Compound	System	Functional	Remark	Apparent barrier (transition state vs. separated reactants) [eV]	Activation energy E_a referenced to the adsorbed state [eV]
amorphous SiO₂ with 4.1 OH/nm²	reaction [C2H2N3]* + HfCp(NMe2)3 → NMe2* + [C2H2N3]Hf(C5H5)(NMe2)2 (HfCp(NMe2)3 = (cyclopentadienyl)tris(dimethylamido)hafnium) at a full inhibitor layer of 1,2,4-triazole (bound by triazole + OH* → C2H2N3* + H2O; 3.4 per nm²), simulation cell cross-section 1.45 nm²	ωB97M-V//r²SCAN+rVV10	not checked against measurements; a higher saddle may lie on the way; an unconfirmed saddle; one patch of a glass that a learned potential made; the slab has a lower form	-0.77	0.26